Task: estimate the r²SCAN result for wurtzite Al$_{0.67}$Sc$_{0.33}$N with 16.7% La on the cation sublattice ((0001) film, biaxial strain ε = 0%, one quasi-random cation arrangement in an Al$_{24}$Sc$_{16}$La$_8$N$_{48}$ cell) (remark: the same calculation in r2SCAN+rVV10 missed its lab check).
Answer: k$_t$^2 12.0 %

Task: estimate the B3LYP-D4/C-PCM result for the intermediate in the aqueous cleavage of the Si-O bond of Si(NH2)(OH)2-OSiH3 (a cluster model of silicon oxynitride) by HF with H3O⁺ (3 further explicit waters, etchant at 1 mol/L, its parts already together, associative path; at this point: adduct).
Answer: Si-O bond distance (bond to the leaving group) 1.654 Å, Si–F distance to the incoming group 1.707 Å and angle subtended at the central atom by the added group and the leaving group 94 degrees

Task: estimate the RPBE-D3//r2SCAN+rVV10 result for NO on the unpassivated (111) face of bixbyite-phase Y$_2$O$_3$ (not dissociated, surface concentration 0.52E14 cm-2) (remark: not checked against measurements).
Answer: E$_{ads}$ (negative for stable adsorption) -0.47 eV

Q: What does HSE06 give for near-interface oxygen vacancy in a-HfO$_2$/a-InGaZn$_4$O$_7$ (2.7 Å deep in a-InGaZn$_4$O$_7$, measured from interface 1) (remark: one site in one model; shallow levels aren't counted; includes a wider rearrangement of the stack; a lower structure may be missing)?
A: The Fermi-level-independent charge state in the band gap of amorphous InGaZn$_4$O$_7$ is 2 e.

Q: What does rev-vdW-DF2 give for CH$_3$CH(CH$_2$)OH* dissociation to CH$_3$C(CH$_2$)OH* + H* at the (0001) surface of cobalt?
A: The breaking C-H bond distance at the TS is 1.41 Å, the magnitude of the imaginary frequency at the transition state in the rigid-slab approximation is 652 1/cm, the Q$_{ads}$^TS (Bader, net) is -0.39 e and the ZPE correction to the forward barrier is -0.16 eV.

Task: estimate the rev-vdW-DF2 result for adsorbed C atoms on the Si-terminated RhSi(011) facet, MnP prototype, axis order b < a < c (surface cell area 1.58 nm²) (remark: the surface itself rearranges; at best metastable in rev-vdW-DF2).
Answer: work function Φ at 10.7 nm⁻² 4.77 eV and adsorbate Bader charge, averaged over the adlayer, at 10.7 adsorbates/nm² -1.57 e

Q: What does ωB97X-D3(BJ) give for the product complex of the gas-phase protolysis ScCp3 + HCl → ScCp2Cl + CpH (singlet)?
A: The Sc–C distance (bond broken in the reaction) is 2.93 Å, the MBO(Sc–C) for the bond broken during the reaction is 0.28, the H–Cl distance (bond broken in the reaction) is 2.89 Å, the MBO(H–Cl) for the bond broken during the reaction is 0.00, the d(Sc–Cl) for the bond formed by the reaction is 2.40 Å and the Mayer bond order of the new Sc–Cl bond made by the reaction is 0.97.

Q: What does PBEsol give for a 3-atom Ru cluster on α-cristobalite SiO2(101) with 4.9 single silanols per nm² (unreacted with the surface) (remark: the same calculation in r2SCAN+rVV10 missed its lab check; may include a change of the surface itself; rests on an intact structure that is metastable against reacting with the surface; the flat form isn't level)?
A: The energy of the heaped or upright form less the flat-lying form is 0.10 eV.

Task: estimate the rev-vdW-DF2 on r2SCAN+rVV10 geometries result for the reaction Si-N + HF → Si-F + H-N of one molecule with one Si-N bond in Si$_4$O$_5$N$_2$ with an amorphous structure (for one typical Si–N bond of length 1.73 Å, Si bound to 2 O and 2 N, departing N bound to 3 Si, Si–N–Si angles of 107° and 129° to this bond) (remark: the same calculation in r2SCAN+rVV10 missed its lab check on reaction energies; a learned potential made the glass; the attacked bond doesn't fully break).
Answer: reaction energy ΔE referenced to the isolated molecule and the bare glass, negative if favorable 0.43 eV

Task: estimate the LDA result for a two-dimensional α-type In$_2$Se$_3$ monolayer (with +4% biaxial strain applied, after relaxing an initially polar structure, 4-fold metal sites below 6-fold metal sites) (remark: not checked against measurements).
Answer: valence-band maximum (VBM) vs. vacuum above the slab -6.684 eV and conduction band edge E$_c$ relative to the vacuum level on the upper side -6.096 eV

Task: estimate the LDA result for ZrO$_2$ in the antipolar Pbca structure with a cation-site Ti doping level of 6.25% (-1% biaxial strain relative to the polar phase's (001) plane, lowest-energy orientation for this phase, one Zr$_{30}$Ti$_2$O$_{64}$ SQS cell) (remark: not checked against measurements).
Answer: shortest lattice parameter of the pseudocubic cell 4.945 Å, b$_{pc}$ (a$_{pc}$ ≤ b$_{pc}$ ≤ c$_{pc}$) 5.038 Å and longest pseudocubic lattice parameter 5.149 Å

Task: estimate the optB88-vdW//rev-vdW-DF2 result for the reaction Si(CH3)(OC(CH3)(CHC(CH3)(O)))* → acac* + SiCH3* on Ru(0001) (acac: acetylacetonate) (remark: not checked against measurements).
Answer: surface reaction energy ΔE, each adsorbate in its own cell 0.00 eV

Q: What does RPBE give for a 4-atom Ta cluster on bare Ti-terminated TiN(111) (most stable cluster geometry obtained, surface reaction not included) (remark: the same calculation in r2SCAN+rVV10 missed its lab check; the program warned about an electronic state; the slab's magnetism may be an artefact)?
A: The energy gain per atom on clustering of isolated adatoms (positive if clustering is favorable) is 0.98 eV and the energy to remove one atom from the cluster as an isolated adatom is 1.34 eV.

Task: estimate the LAK on r2SCAN geometries result for an O atom (bonded to 4 Zn; 3.45 Å from the defect) at interstitial H (charge -1; as H on metal; nearest metals Zn at 1.7 Å, Zn at 1.8 Å, In at 2.1 Å, Zn at 3.1 Å and Zn at 3.7 Å) in amorphous In-Zn oxide (In:Zn = 1:2) (remark: such values missed their lab check; a learned potential made the glass; usually not the lowest form at this charge).
Answer: ¹⁷O NMR quadrupolar coupling parameter C_Q 2.62 MHz

Task: estimate the rev-vdW-DF2 on r2SCAN+rVV10 geometries result for the reaction Zr-O + H2 → Zr-H + H-O of one molecule with one Zr-O bond in ZrO$_2$ with an amorphous structure (mean value for 3 representative bonds) (remark: the same calculation in r2SCAN+rVV10 missed its lab check on reaction energies; a learned potential made the glass; the search is unsure in glasses with a metal; at some sites the attacked bond doesn't fully break).
Answer: reaction energy ΔE referenced to the isolated molecule and the bare glass, negative if favorable 1.51 eV

Q: What does rev-vdW-DF2 give for an ordered monolayer of the carboxylic acid C3H6O2 (R-COOH → RCOO* + H*, R = ethyl, H* on a surface anion) on clean monoclinic WO$_3$(001) (molecules packed at 3.69 per nm², 2 to a cell) (remark: not checked against measurements; protons moved, so the layer isn't quite the equation's product)?
A: The average reaction energy per adsorbate (uncoated surface and gas as reference, negative = favourable) is -1.39 eV and the reaction energy per unit area relative to the uncoated surface and gas-phase molecules (negative = favorable) is -5.1 eV/nm².

Task: estimate the harmonic transition-state theory on r2SCAN+rVV10//rev-vdW-DF2 result for the reaction AlH(N(CH3)2)2* → AlH(N(CH3)2)* + N(CH3)2* on Al/Ni-terminated NiAl(110) (remark: the same calculation in rev-vdW-DF2 missed its lab check on barriers).
Answer: log10 of the forward rate coefficient in s⁻¹ at 200 °C 1.6, log10 of the forward rate coefficient in s⁻¹ at 300 °C 3.8, log10 of the forward rate coefficient in s⁻¹ at 400 °C 5.3, log10 of the reverse rate constant in s⁻¹ at 300 °C, per site at unit coverages 10.6 and log10 of the reactive sticking coefficient at 300 °C 0.0

Task: estimate the spin-polarized r2SCAN+rVV10 on geometries relaxed without spin result for a shorted capacitor of polar (Pca21) Hf0.5Zr0.5O2 (001) between SrO-ended SrVO3(001) electrodes (8 cation planes thick, ordered alloy, cubic perovskite SrVO3 strained to fit the film, abrupt single-domain model, polarization counted from cubic fluorite) (remark: the same calculation in r2SCAN+rVV10 missed its lab check; the electrode is strained by up to 6.8%; sensitive to spin; includes any change in the interface's bonding).
Answer: electron barrier with polarization pointing away from the electrode minus that with it pointing toward the electrode -0.38 eV

Task: estimate the rev-vdW-DF2 result for the reaction SiN(CH3)2* → N(CH3)2* + Si* on Si-terminated C49-TiSi2(021) (axes a < c < b) (remark: this method missed its lab check).
Answer: E$_{TS}$ − E$_{IS}$, with the adsorbed reactant as initial state 0.66 eV

Q: What does r²SCAN give for slip by 1/6[11-2] on (111) in AuCu$_3$ [Pm$\bar{3}$m, no. 221] (interplanar spacing at the slip plane 2.09 Å, 3% compressive strain normal to the slip plane, work against the constant normal stress included)?
A: The magnitude of the slip displacement vector is 1.524 Å.

Q: What does r2SCAN+rVV10 give for B1-phase GaN with Zn occupying 16.7% and Si occupying 16.7% of cation sites (σ = 0, single SQS configuration, Ga$_{32}$Zn$_8$Si$_8$N$_{48}$) (remark: the same calculation in HSE06 missed its lab check)?
A: The computed electronic band gap (counting any defect levels) is 1.01 eV.

Task: estimate the rev-vdW-DF2 result for SiN(C(CH$_3$)(NCH(CH$_3$)$_2$))(CH(CH$_3$)$_2$)* on Ni/Si-terminated NiSi(111).
Answer: smallest bond length between N of the adsorbate and Si of the surface 1.87 Å, shortest Si-Si bond length at the adsorbate/surface interface 2.34 Å, smallest bond length between Si of the adsorbate and Ni of the surface 2.35 Å, maximum C–C bond distance in the adsorbate 1.53 Å, largest C-N bond length inside the adsorbate 1.50 Å and r(N–Si) within the adsorbate 1.83 Å

Q: What does HSE06 on r2SCAN+rVV10 geometries give for tetragonal (P42/nmc) Hf0.5Zr0.5O2 with Sc on 6.25% of the cation sites and compensating vacancies on 1.56% of the O sites (clamped to the polar phase's (111) plane at -3% biaxial strain, in its own lowest orientation, one quasi-random Hf15Zr15Sc2O63 cell) (remark: not checked against measurements; the tetragonal cell is distorted, and is tetragonal only on average)?
A: The highest occupied level relative to that of the polar Pca2_1 film, aligned at the anions is -0.12 eV and the CBM position referenced to the CBM of the polar Pca21 film, using anion alignment is 0.03 eV.

Task: estimate the transition-state theory with Eckart tunneling on ωB97M-V//ωB97X-D3(BJ) result for the gas-phase oxidative addition RhCl(CO)2 + SiH2Cl2 → Rh(SiH2Cl)Cl2(CO)2 (remark: this method missed its lab check on rates; overstated, as the saddle lies below the reactants; may be far slower at low pressure).
Answer: common logarithm of the limiting high-pressure reaction probability per collision at 100 °C -2.1, common logarithm of the limiting high-pressure reaction probability per collision at 200 °C -3.0, common logarithm of the limiting high-pressure reaction probability per collision at 300 °C -3.5 and common logarithm of the limiting high-pressure reaction probability per collision at 400 °C -3.9

Q: What does DD-r2SCAN give for Ti on the Si site in 4H-silicon carbide [P6$_3$mc, no. 186] (k configuration on the Si sublattice, M(q = 0) = 0 μ_B, M(q = -1) = 1 μ_B) (remark: such values missed their lab check)?
A: The Franck–Condon energy E$_{FC}$ in final charge state 0, from the ground-state geometry of initial charge state -1 is 0.41 eV, the Huang–Rhys factor S for relaxation in charge state 0 from the geometry of charge state -1 is 5.9, the effective phonon frequency ħΩ for charge state 0 in the 0/-1 configuration coordinate diagram is 62 meV, the Franck–Condon energy E$_{FC}$ in final charge state -1, from the ground-state geometry of initial charge state 0 is 0.39 eV, the Huang–Rhys factor S for relaxation in charge state -1 from the geometry of charge state 0 is 5.8 and the effective phonon frequency ħΩ for charge state -1 in the 0/-1 configuration coordinate diagram is 58 meV.

Task: estimate the r2SCAN ΔSCF on r2SCAN+rVV10 geometries result for a surface Hf atom (bonded to 6 O, and to 2 O of the adsorbate; 1.6 Å below the adsorbate-free surface's top heavy atom) beside the adsorbed product of the step O-Hf(NEtMe)3* + O3 → O-Hf(NEtMe)2(NMeCHMe-OOOH)* (earlier: Hf(NEtMe)4 binds at O-H and loses NEtMe as HNEtMe) on hydroxyl-covered monoclinic HfO$_2$($\bar{1}$11) with OH densities of 2.3 nm⁻² (terminal) and 2.3 nm⁻² (bridging) (adsorbed at a surface density of 0.76 × 10¹⁴ per cm²) (remark: its lab check passed, but had no case like this; its calibration, in a metal, may not carry over; the product may have lower forms; less sure for a transition metal in a compound).
Answer: Hf 4f7/2 core-electron binding energy (CEBE) from the adsorbate-free substrate's vacuum level on a scale anchored to one measured line 21.61 eV

Q: What does r2SCAN+rVV10 on rescaled rev-vdW-DF2 geometries give for Mo in place of one Rh atom 4.5 Å below the stepped Rh(211) surface (remark: the same calculation in rev-vdW-DF2 missed its lab check on pure metals; the slab may have a lower magnetic state)?
A: The reaction energy ΔE for host + Mo(s) → Mo-substituted host + Rh(s) is -0.84 eV.

Q: What does ωB97M-V//ωB97X-D3(BJ) give for gaseous FeOCl2 (name: dichlorooxoiron)?
A: The energy of the relaxed anion relative to the anion at the neutral geometry is -0.52 eV.

Q: What does PBE0-D3(BJ) give for the gas-phase reaction YCp2(SMe) → YCp2 + SMe?
A: The r(Y-S), leaving ligand, reactant geometry is 2.574 Å, the total WMBO to the leaving ligand is 0.95, the relaxed force constant of the dissociating bond is 139 N/m, the net Bader charge on the leaving group in the reactant is -0.69 e and the bond snapping energy (electronic, unrelaxed fragments) is 387 kJ mol⁻¹.

Q: What does r²SCAN give for cleavage on the (0001) plane of alumina [R$\bar{3}$c, no. 167] (corundum prototype, both fracture faces ending in Al planes originally 0.48 Å apart)?
A: The bonds cut per unit area of the cleavage plane is 30.6 per nm² and the longitudinal elastic constant normal to the plane is 509 GPa.

Q: What does r2SCAN ΔSCF give for a random atom in amorphous In-Ga-Zn oxide (In:Ga:Zn = 3:1:2) (defect-free) (remark: not checked against measurements; a learned potential made the glass)?
A: The mean Zn 2p binding energy of 14 sites minus that of all Zn atoms in the defect-free film is -0.07 eV, the XPS binding-energy shift of Zn 2p from the zinc average in the defect-free film (lowest value among 14 sites) is -0.38 eV, the highest of 14 site-resolved zinc 2p binding-energy shifts, with the zinc mean in the defect-free film taken as zero is 0.29 eV and the 1σ width of the Zn 2p core-level shift (CLS) distribution for 14 sites is 0.19 eV.

Task: estimate the ωB97M-V//r2SCAN+rVV10 result for the reaction GeH4(g) + Cl* → GeH3* + HCl(g) (exchange with a surface group; the two bonds swap partners) at a surface Si atom that is rebonded to a step on Cl-covered Si(001)-2×1 with rebonded SB steps (4.73 nm² cell) (remark: not checked against measurements).
Answer: E$_{ads}$ of the unreacted molecule (negative = bound) -0.32 eV, E$_{rxn}$ (separated products vs. separated reactants) 0.45 eV, energy of the adsorbed products relative to the separated reactants, before desorption 0.35 eV and ΔE$_{des}$ of the gaseous product 0.10 eV